{"compound": "In-Zn-O in the amorphous phase (In:Zn at. ratio 1:5)", "system": "Zn atom (bonded to 5 O; to 4 O without the defect; 3.05 Å from the defect) at an O vacancy (charge +2; the missing O was bonded to 3 In; nearest metals In at 2.1 Å, In at 2.3 Å, In at 2.9 Å, Zn at 2.9 Å and Zn at 3.1 Å)", "method": "LAK on r2SCAN geometries", "remark": "such values missed their lab check; a learned potential made the glass; includes a lasting rearrangement of the glass", "⁶⁷Zn NMR quadrupolar coupling parameter C_Q [MHz]": -23.5}
{"compound": "amorphous InGaZnO4 of low density (5.24 g/cm³)", "system": "Zn atom (bonded to 4 O; 3.98 Å from the defect) at an O vacancy holding one H (charge +1; as H on metal; the missing O was bonded to 1 In, 1 Ga and 1 Zn; nearest metals Zn at 1.8 Å, In at 2.0 Å, Ga at 2.8 Å, Zn at 3.0 Å and Zn at 3.3 Å)", "method": "HSE06 on r2SCAN geometries", "remark": "such values missed their lab check; a learned potential made the glass; the structure isn't a minimum in HSE06", "⁶⁷Zn NMR quadrupolar coupling parameter C_Q [MHz]": -14.3}